First-principles data

Q: What does r2SCAN+SOC give for CaMgAgAuZn (C2221)?
A: The formation enthalpy is -0.42 eV/atom.

Q: What does PBEsol give for Ba2CaSeO6 (Fm-3m)?
A: The formation enthalpy is -2.32 eV/atom.

Q: What does LDA give for Nb2NiAl8 (P4/mmm)?
A: The formation enthalpy is -0.33 eV/atom.

Task: estimate the r²SCAN result for Ba2CuAgC (P4/mmm).
Answer: formation enthalpy 0.06 eV/atom

Task: estimate the HSE06 result for ordered Mg0.75Hg0.25O (P-6m2).
Answer: formation enthalpy -1.99 eV/atom

Q: What does optB88-vdW give for Sr2CuPbTe4 (P2/m) (remark: doubtful: it includes the strain energy of another functional's geometry)?
A: The formation enthalpy is -0.83 eV/atom.

Q: What does r²SCAN give for VNbO5 (P4/nmm) (remark: doubtful: it includes the strain energy of another functional's geometry)?
A: The formation enthalpy is -2.56 eV/atom.

Task: estimate the HSE06 result for Ti3Mo5 (Amm2).
Answer: formation enthalpy -0.05 eV/atom

Task: estimate the r2SCAN+SOC result for PtLi2Cu4 (I4/mmm).
Answer: formation enthalpy -0.10 eV/atom

Task: estimate the HSE06 result for In3AuSb4 (I-42m).
Answer: formation enthalpy -0.05 eV/atom

Q: What does BEEF-vdW give for Ca2Mg2Ag3AuZn2 (C2)?
A: The formation enthalpy is -0.30 eV/atom.

Q: What does PET-OMAD-S (machine-learned potential) give for ordered Ga0.625Al0.375P (R3m)?
A: The formation enthalpy is -0.46 eV/atom.